{"compound": "In₂ScGaO₆", "space_group": "R3", "method": "PW91", "energy of mixing from InScO3 and InGaO3 in the R3c structure [meV/atom]": 2.255}